ScPd5Sb [P4/mmm]; DFT-r2SCAN; bulk modulus: 148 GPa
Li2PdIn [F-43m]; DFT-PBEsol; bulk modulus: 68 GPa
Er3AsS2 [Immm]; DFT-r2SCAN; bulk modulus: 99 GPa
Ca2PtO4 [I4/mmm]; DFT-r2SCAN; bulk modulus: 152 GPa
MgAuGa [P-62m]; DFT-r2SCAN; bulk modulus: 88 GPa
ZrAl2Si [I-4m2]; DFT-r2SCAN; bulk modulus: 117 GPa
Ti3VMo [R3m]; DFT-r2SCAN; bulk modulus: 130 GPa
Ni4TiGeO8 [F-43m]; r2SCAN+U; bulk modulus: 201 GPa
Ag2HgSnTeSe3 [P1]; DFT-r2SCAN; bulk modulus: 43 GPa
CaZrN2 [R-3m]; DFT-r2SCAN; bulk modulus: 175 GPa
Zr4RuPd [P4/mcc]; DFT-r2SCAN; bulk modulus: 117 GPa
Ca4RhAu [C2/c]; DFT-r2SCAN; bulk modulus: 35 GPa